Calculations on the reaction Al(MeCp)(CH3)2* → Al(MeCp)(CH3)* + CH3* on Al-terminated D023-ZrAl3(110) with harmonic transition-state theory on r²SCAN+rVV10//rev-vdW-DF2 (remark: the same calculation in rev-vdW-DF2 missed its lab check on barriers; no saddle was found on the path) yield a log10 of the forward rate constant in s⁻¹ (200 °C) of 13.0, a log10 of the forward rate constant in s⁻¹ (300 °C) of 13.1, a log10 of the forward rate constant in s⁻¹ (400 °C) of 13.1, a log10 of the backward rate constant in s⁻¹ (300 °C, per site at unit coverages) of 11.6 and a log10 of the reaction probability per collision from the gas (300 °C) of 0.0.
Calculations on the step H2* + Cl* → HCl* + H* on Co/Si-terminated CoSi(100) at a pre-existing Cl coverage of 8.5 per nm² (lateral cell area: 1.17 nm²) with harmonic transition-state theory on rev-vdW-DF2 (remark: this method missed its lab check on clean surfaces' barriers; the surface itself rearranges; the layer rearranges into a higher form than its reference, and a lower one may exist; the barrier may be too high, as the path starts above the reactants' lowest state) yield a log10 of the forward rate constant in s⁻¹ (200 °C, per site at unit coverages) of 4.9, a log10 of the forward rate constant in s⁻¹ (300 °C, per site at unit coverages) of 6.3 and a log10 of the forward rate constant in s⁻¹ (400 °C, per site at unit coverages) of 7.2.
Calculations on the reaction CH3CH2CH2CH* → CH3CH2CH2C* + H* on Rh(100) with harmonic transition-state theory on rev-vdW-DF2 (remark: this method missed its lab check on barriers) yield a log10 of the forward rate constant in s⁻¹ (200 °C) of 13.0, a log10 of the forward rate constant in s⁻¹ (300 °C) of 13.1, a log10 of the forward rate constant in s⁻¹ (400 °C) of 13.1 and a log10 of the backward rate constant in s⁻¹ (300 °C, per site at unit coverages) of 5.2.
With harmonic transition-state theory on optB88-vdW//rev-vdW-DF2, we obtain for the H2O* + Cl* → HCl* + OH* step on the (110) surface of RuAl with mixed Al/Ru termination (remark: the same calculation in rev-vdW-DF2 missed its lab check on barriers) a log10 of the forward rate constant in s⁻¹ (200 °C, per site at unit coverages) of 4.3, a log10 of the forward rate constant in s⁻¹ (300 °C, per site at unit coverages) of 5.8, a log10 of the forward rate constant in s⁻¹ (400 °C, per site at unit coverages) of 6.8 and a log10 of the backward rate constant in s⁻¹ (300 °C, per site at unit coverages) of 10.8.
Calculations on the reaction CH3CH(CH3)NH* → CH3CH(CH3)N* + H* on Al-terminated Ni2Al3(10-11) with harmonic transition-state theory on optB88-vdW//rev-vdW-DF2 (remark: the same calculation in rev-vdW-DF2 missed its lab check on barriers) yield a log10 of the forward rate constant in s⁻¹ (200 °C) of -0.8, a log10 of the forward rate constant in s⁻¹ (300 °C) of 1.7, a log10 of the forward rate constant in s⁻¹ (400 °C) of 3.4 and a log10 of the backward rate constant in s⁻¹ (300 °C, per site at unit coverages) of -0.7.
With harmonic transition-state theory on optB88-vdW//rev-vdW-DF2, we obtain for the reaction Si2Cl6* → SiCl2SiCl3* + Cl* on Si-terminated NiSi2(111) precovered with 5.2 CH2CHCH2 per nm² (1.15 nm² cell) (remark: the same calculation in rev-vdW-DF2 missed its lab check on clean surfaces' barriers; the surface itself rearranges; the layer has a lower arrangement that the search missed; the search may have missed a lower arrangement of the layer; the barrier may be too low, as DFT didn't follow the whole path; may be too fast, as any rise to the separated fragments isn't counted) a log10 of the forward rate constant in s⁻¹ (200 °C) of -9.7, a log10 of the forward rate constant in s⁻¹ (300 °C) of -5.8 and a log10 of the forward rate constant in s⁻¹ (400 °C) of -3.0.
With harmonic transition-state theory on r²SCAN+rVV10//rev-vdW-DF2, we obtain for the reaction MoOCl4* → MoOCl3* + Cl* on Mo(321) precovered with 5.4 Si per nm² (1.11 nm² cell) (remark: the same calculation in rev-vdW-DF2 missed its lab check on clean surfaces' barriers; it may split as it lands; may be too fast, as any rise to the separated fragments isn't counted; further bonds break past the saddle) a log10 of the forward rate constant in s⁻¹ (200 °C) of 11.4, a log10 of the forward rate constant in s⁻¹ (300 °C) of 11.6 and a log10 of the forward rate constant in s⁻¹ (400 °C) of 11.8.
With harmonic transition-state theory on optB88-vdW//rev-vdW-DF2, we obtain for the isomerization of adsorbed cyclo[C(CH3)N(CH3)SiHN(CH3)] to adsorbed SiHN(C(CH3)(NCH3))(CH3) on the (0001) facet of Co (remark: the same calculation in rev-vdW-DF2 missed its lab check on barriers; DFT didn't follow the whole path) a log10 of the forward rate constant in s⁻¹ (200 °C) of 10.1, a log10 of the forward rate constant in s⁻¹ (300 °C) of 10.6, a log10 of the forward rate constant in s⁻¹ (400 °C) of 11.0 and a log10 of the backward rate constant in s⁻¹ (300 °C) of 9.4.
Calculations on Al(CH3CH(CH2)CH3)(CH2CHCH2)* → Al(CH2CHCH2)* + CH3CH(CH2)CH3* on the Al-terminated NiAl(100) surface with harmonic transition-state theory on rev-vdW-DF2 (remark: this method missed its lab check on barriers) yield a log10 of the forward rate constant in s⁻¹ (200 °C) of 2.1, a log10 of the forward rate constant in s⁻¹ (300 °C) of 3.9, a log10 of the forward rate constant in s⁻¹ (400 °C) of 5.1 and a log10 of the backward rate constant in s⁻¹ (300 °C, per site at unit coverages) of 1.7.
With harmonic transition-state theory on optB88-vdW//rev-vdW-DF2, we obtain for the elementary step CCHCH2CHCCHCH2CO* + * → CCHCH2CHCCHCHCO* + H* on Pt(111) (remark: the same calculation in rev-vdW-DF2 missed its lab check on barriers) a log10 of the forward rate constant in s⁻¹ (200 °C) of 4.2, a log10 of the forward rate constant in s⁻¹ (300 °C) of 5.7, a log10 of the forward rate constant in s⁻¹ (400 °C) of 6.8 and a log10 of the backward rate constant in s⁻¹ (300 °C, per site at unit coverages) of 3.9.
Calculations on the reaction Ru(tmm)(CO)3* → Ru(CH2C(CH)CH2)(CO)3* + H* on Ru(10-15) precovered with 8.9 NH per nm² (1.69 nm² cell, tmm: trimethylenemethane) with harmonic transition-state theory on RPBE//rev-vdW-DF2 (remark: may be too fast, as any rise to the separated fragments isn't counted; the reactant is unbound in this method, so this means little) yield a log10 of the forward rate constant in s⁻¹ (200 °C) of 2.0, a log10 of the forward rate constant in s⁻¹ (300 °C) of 3.9 and a log10 of the forward rate constant in s⁻¹ (400 °C) of 5.3.
Calculations on the reaction Ni(CH2CHCH2)(Cp)* → Ni(Cp)* + CH2CHCH2* on Ni-terminated δ-Ni2Si(100) (axes b < a < c) precovered with 2.9 N(CH3)2 per nm² (1.05 nm² cell) with harmonic transition-state theory on RPBE//rev-vdW-DF2 (remark: the layer rearranges into a higher form than its reference, and a lower one may exist; an adsorbate's ring lies on the surface, and has nearly left its metal; the surface itself rearranges; may be too fast, as any rise to the separated fragments isn't counted; the reactant is unbound in this method, so this means little) yield a log10 of the forward rate constant in s⁻¹ (200 °C) of 5.2, a log10 of the forward rate constant in s⁻¹ (300 °C) of 6.7 and a log10 of the forward rate constant in s⁻¹ (400 °C) of 7.7.
With harmonic transition-state theory on optB88-vdW//rev-vdW-DF2, we obtain for the reaction AlH2(dmap)* → AlH(dmap)* + H* on Al/Cu-terminated η2-CuAl(001) (axes b < c < a) (dmap: 1-dimethylamino-2-propoxide) (remark: the same calculation in rev-vdW-DF2 missed its lab check on barriers) a log10 of the forward rate constant in s⁻¹ (200 °C) of 5.7, a log10 of the forward rate constant in s⁻¹ (300 °C) of 7.1, a log10 of the forward rate constant in s⁻¹ (400 °C) of 8.1, a log10 of the backward rate constant in s⁻¹ (300 °C, per site at unit coverages) of 8.1 and a log10 of the reaction probability per collision from the gas (300 °C) of 0.0.
With harmonic transition-state theory on optB88-vdW//rev-vdW-DF2, we obtain for the reaction Hf(CH3O)(MeCp)2(CH3)* + H* → Hf(MeCp)2(CH3)* + CH3OH* on Si-terminated HfSi(210) (axes b < c < a) (remark: the same calculation in rev-vdW-DF2 missed its lab check on barriers) a log10 of the forward rate constant in s⁻¹ (200 °C, per site at unit coverages) of -5.6, a log10 of the forward rate constant in s⁻¹ (300 °C, per site at unit coverages) of -2.3, a log10 of the forward rate constant in s⁻¹ (400 °C, per site at unit coverages) of 0.0 and a log10 of the backward rate constant in s⁻¹ (300 °C, per site at unit coverages) of 2.1.
Calculations on dissociation of adsorbed Cu(hfac)(cod) into adsorbed Cu(cyclo[CCH2CH2CHCHCH2CH2CH])(hfac) and adsorbed H on Al-terminated θ-CuAl2(001) carrying 3.8 preadsorbed C2H5 per nm² (1.83 nm² cell, cod: 1,5-cyclooctadiene, hfac: hexafluoroacetylacetonate) with harmonic transition-state theory on optB88-vdW//rev-vdW-DF2 (remark: the same calculation in rev-vdW-DF2 missed its lab check on clean surfaces' barriers; the layer rearranges into a higher form than its reference, and a lower one may exist; an adsorbed state may be short-lived; it may split as it lands; the barrier may be too high, as the path starts above the reactants' lowest state; the surface itself rearranges; may be too fast, as any rise to the separated fragments isn't counted) yield a log10 of the forward rate constant in s⁻¹ (200 °C) of 0.3, a log10 of the forward rate constant in s⁻¹ (300 °C) of 2.4 and a log10 of the forward rate constant in s⁻¹ (400 °C) of 3.9.
Calculations on the step in which adsorbed WO(OH)Cl2 and adsorbed H react to give adsorbed WOCl2 and adsorbed H2O on W(110) with harmonic transition-state theory on r²SCAN+rVV10//rev-vdW-DF2 (remark: the same calculation in rev-vdW-DF2 missed its lab check on barriers; the path's real top is probably higher; only an estimate, as no saddle converged; further bonds break past the saddle) yield a log10 of the forward rate constant in s⁻¹ (200 °C, per site at unit coverages) of -2.2, a log10 of the forward rate constant in s⁻¹ (300 °C, per site at unit coverages) of 0.3, a log10 of the forward rate constant in s⁻¹ (400 °C, per site at unit coverages) of 2.1 and a log10 of the backward rate constant in s⁻¹ (300 °C, per site at unit coverages) of 11.6.
Calculations on the reaction HfNCl* + H* → HfN* + HCl* on Hf/N-terminated HfN(100) with harmonic transition-state theory on optB88-vdW//rev-vdW-DF2 (remark: the same calculation in rev-vdW-DF2 missed its lab check on barriers; freeing the products takes more than this barrier; the path's real top is probably higher; only an estimate, as no saddle converged; a reactant or product has no intact minimum) yield a log10 of the forward rate constant in s⁻¹ (200 °C, per site at unit coverages) of -18.6, a log10 of the forward rate constant in s⁻¹ (300 °C, per site at unit coverages) of -12.9 and a log10 of the forward rate constant in s⁻¹ (400 °C, per site at unit coverages) of -8.8.
With harmonic transition-state theory on optB88-vdW//rev-vdW-DF2, we obtain for the reaction TaH2(NH2)Cp2* → TaH(NH2)Cp2* + H* on N-terminated ε-TaN(10-11) (remark: the same calculation in rev-vdW-DF2 missed its lab check on barriers; an H atom lies under the surface at this top, so a lower path may exist) a log10 of the forward rate constant in s⁻¹ (200 °C) of 4.9, a log10 of the forward rate constant in s⁻¹ (300 °C) of 6.3 and a log10 of the forward rate constant in s⁻¹ (400 °C) of 7.3.
With harmonic transition-state theory on RPBE//rev-vdW-DF2, we obtain for the reaction Co(iPr-dad)2* → Co(CH3CH(CH3)NCHCNCH(CH3)CH3)(iPr-dad)* + H* on Si-terminated CoSi2(111) precovered with 4.0 CH3 per nm² (1.49 nm² cell, iPr-dad: 1,4-diisopropyl-1,4-diazabutadiene) (remark: the layer rearranges into a higher form than its reference, and a lower one may exist; may be too fast, as any rise to the separated fragments isn't counted; the reactant is unbound in this method, so this means little) a log10 of the forward rate constant in s⁻¹ (200 °C) of -0.9, a log10 of the forward rate constant in s⁻¹ (300 °C) of 1.4 and a log10 of the forward rate constant in s⁻¹ (400 °C) of 3.1.
With harmonic transition-state theory on RPBE//rev-vdW-DF2, we obtain for the reaction MoH2Cp2* → MoHCp2* + H* on Si-terminated tetragonal MoSi2(112) precovered with 4.8 I per nm² (1.65 nm² cell) (remark: the surface itself rearranges; the layer rearranges into a higher form than its reference, and a lower one may exist; may be too fast, as any rise to the separated fragments isn't counted; the reactant is unbound in this method, so this means little) a log10 of the forward rate constant in s⁻¹ (200 °C) of 5.0, a log10 of the forward rate constant in s⁻¹ (300 °C) of 6.4 and a log10 of the forward rate constant in s⁻¹ (400 °C) of 7.3.
Calculations on the reaction Si3H8* → SiH3SiH2SiH2* + H* on Si-terminated Mo3Si(110) precovered with 7.4 Br per nm² (1.35 nm² cell) with harmonic transition-state theory on r²SCAN+rVV10//rev-vdW-DF2 (remark: the same calculation in rev-vdW-DF2 missed its lab check on clean surfaces' barriers; it may split as it lands; the layer rearranges into a higher form than its reference, and a lower one may exist; only an estimate, as no saddle converged) yield a log10 of the forward rate constant in s⁻¹ (200 °C) of -0.5, a log10 of the forward rate constant in s⁻¹ (300 °C) of 1.5 and a log10 of the forward rate constant in s⁻¹ (400 °C) of 2.9.
Calculations on the reaction CuI* + Al* → AlI* + Cu* on Cu(111) with harmonic transition-state theory on optB88-vdW//rev-vdW-DF2 (remark: the same calculation in rev-vdW-DF2 missed its lab check on barriers; the saddle is only one stage's, and another may be higher; a lower minimum lies just before the saddle; DFT didn't follow the whole path) yield a log10 of the forward rate constant in s⁻¹ (200 °C, per site at unit coverages) of 13.0, a log10 of the forward rate constant in s⁻¹ (300 °C, per site at unit coverages) of 13.1 and a log10 of the forward rate constant in s⁻¹ (400 °C, per site at unit coverages) of 13.1.
With harmonic transition-state theory on rev-vdW-DF2, we obtain for CH3OH(ads) → CH3(ads) + OH(ads) on Ir(111) at an acac precoverage of 1.9 nm⁻² (1.61 nm² cell, acac: acetylacetonate) (remark: this method missed its lab check on clean surfaces' barriers; the barrier may be too high, as the path starts above the reactants' lowest state; only an estimate, as no saddle converged) a log10 of the forward rate constant in s⁻¹ (200 °C) of -7.4, a log10 of the forward rate constant in s⁻¹ (300 °C) of -3.7, a log10 of the forward rate constant in s⁻¹ (400 °C) of -1.1, a log10 of the backward rate constant in s⁻¹ (300 °C, per site at unit coverages) of -6.3 and a log10 of the reaction probability per collision from the gas (300 °C, if the layer doesn't block it) of -14.3.
Calculations on the surface reaction Si2Cl6(a) → 2 SiCl3(a) on Si-terminated NbSi2 (10-12) precovered with 13.7 Si per square nanometre (lateral cell area: 1.53 nm²) with harmonic transition-state theory on rev-vdW-DF2 (remark: this method missed its lab check on clean surfaces' barriers; the layer has a lower arrangement that the search missed; DFT didn't follow the whole path; may be too fast, as any rise to the separated fragments isn't counted) yield a log10 of the forward rate constant in s⁻¹ (200 °C) of 5.8, a log10 of the forward rate constant in s⁻¹ (300 °C) of 7.0, a log10 of the forward rate constant in s⁻¹ (400 °C) of 7.8 and a log10 of the reaction probability per collision from the gas (300 °C) of -5.0.
With harmonic transition-state theory on RPBE//rev-vdW-DF2, we obtain for the reaction Zr(MeCp)* + H* → Zr* + MeCpH* on Si-terminated ZrSi2(021) (axes c < a < b) (MeCpH: 1-methylcyclopentadiene) (remark: the path's real top is probably higher; only an estimate, as no saddle converged) a log10 of the forward rate constant in s⁻¹ (200 °C, per site at unit coverages) of -14.5, a log10 of the forward rate constant in s⁻¹ (300 °C, per site at unit coverages) of -9.9, a log10 of the forward rate constant in s⁻¹ (400 °C, per site at unit coverages) of -6.6 and a log10 of the backward rate constant in s⁻¹ (300 °C, per site at unit coverages) of 13.1.
With harmonic transition-state theory on RPBE//rev-vdW-DF2, we obtain for splitting of chemisorbed SiHBr2 into adsorbed SiBr2 and a hydrogen adatom on Si-terminated Mo5Si3(110) a log10 of the forward rate constant in s⁻¹ (200 °C) of 6.0, a log10 of the forward rate constant in s⁻¹ (300 °C) of 7.3, a log10 of the forward rate constant in s⁻¹ (400 °C) of 8.2 and a log10 of the backward rate constant in s⁻¹ (300 °C, per site at unit coverages) of 5.8.
Calculations on the reaction Ni(CH3N(CH3)CH2C(CH3)O)(dmap)* → Ni(dmap)* + CH3N(CH3)CH2C(CH3)O* on Ni/Si-terminated NiSi(010) (axes b < a < c) (dmap: 1-dimethylamino-2-propoxide) with harmonic transition-state theory on rev-vdW-DF2 (remark: this method missed its lab check on barriers; the saddle has no imaginary mode on a rigid slab; the surface itself rearranges; an earlier saddle may be higher) yield a log10 of the forward rate constant in s⁻¹ (200 °C) of 9.9, a log10 of the forward rate constant in s⁻¹ (300 °C) of 10.6, a log10 of the forward rate constant in s⁻¹ (400 °C) of 11.1 and a log10 of the backward rate constant in s⁻¹ (300 °C, per site at unit coverages) of -7.7.
With harmonic transition-state theory on RPBE//rev-vdW-DF2, we obtain for *H2O + *O → 2 *OH over Ti5Si3(0001) (Si/Ti-terminated) (remark: the program warned about an electronic state; an adsorbed atom has sunk below the surface; the barrier may be too low, as DFT didn't follow the whole path) a log10 of the forward rate constant in s⁻¹ (200 °C, per site at unit coverages) of 6.4, a log10 of the forward rate constant in s⁻¹ (300 °C, per site at unit coverages) of 7.4 and a log10 of the forward rate constant in s⁻¹ (400 °C, per site at unit coverages) of 8.1.
With harmonic transition-state theory on r²SCAN+rVV10//rev-vdW-DF2, we obtain for the isomerization of adsorbed cyclo[C(CH3)(NCH3)N(CH3)Si] to adsorbed SiN(C(CH3)(NCH3))(CH3) on the (111) facet of Ni (remark: the same calculation in rev-vdW-DF2 missed its lab check on barriers; a bond is so stretched that an adsorbate may be little more than its pieces; the saddle has no imaginary mode on a rigid slab) a log10 of the forward rate constant in s⁻¹ (200 °C) of 11.8, a log10 of the forward rate constant in s⁻¹ (300 °C) of 11.9 and a log10 of the forward rate constant in s⁻¹ (400 °C) of 12.0.
Calculations on the reaction RuCl2(CO)3* → RuCl2(CO)2* + CO* on Ru/Si-terminated CsCl-type RuSi(110) precovered with 3.1 N(CH3)2 per nm² (lateral cell area: 0.97 nm²) with harmonic transition-state theory on optB88-vdW//rev-vdW-DF2 (remark: the same calculation in rev-vdW-DF2 missed its lab check on clean surfaces' barriers; the surface itself rearranges; the layer rearranges into a higher form than its reference, and a lower one may exist; may be too fast, as any rise to the separated fragments isn't counted; further bonds break past the saddle) yield a log10 of the forward rate constant in s⁻¹ (200 °C) of 7.1, a log10 of the forward rate constant in s⁻¹ (300 °C) of 8.1, a log10 of the forward rate constant in s⁻¹ (400 °C) of 8.7 and a log10 of the reaction probability per collision from the gas (300 °C, if the layer doesn't block it) of 0.0.
Calculations on the elementary step TaBr5* → TaBr4* + Br* on the Si termination of TaSi2(10-12) at 7.9 nm⁻² Cl precoverage (lateral cell area: 1.53 nm²) with harmonic transition-state theory on rev-vdW-DF2 (remark: this method missed its lab check on clean surfaces' barriers; the surface itself rearranges; the layer rearranges into a lower form than its reference; counts from the reactant's rearranged layer; the top may be too high, as its layer is in a higher form than the reactant's; may include a further rebuilding of the surface; may be too fast, as any rise to the separated fragments isn't counted) yield a log10 of the forward rate constant in s⁻¹ (200 °C) of 0.5, a log10 of the forward rate constant in s⁻¹ (300 °C) of 2.6 and a log10 of the forward rate constant in s⁻¹ (400 °C) of 4.2.
With harmonic transition-state theory on RPBE//rev-vdW-DF2, we obtain for the reaction AlCpCl* → AlCl* + (Cp)* on Al/Ir-terminated IrAl(110) (remark: an adsorbate's ring lies on the surface, and has nearly left its metal) a log10 of the forward rate constant in s⁻¹ (200 °C) of 9.6, a log10 of the forward rate constant in s⁻¹ (300 °C) of 10.3 and a log10 of the forward rate constant in s⁻¹ (400 °C) of 10.8.